| crystal | symmetry | functional | shear modulus G [GPa] | Young's modulus (Y) [GPa] |
|---|---|---|---|---|
| As4Ba2Si | I-42d, #122 | r2SCAN | 25 | 64 |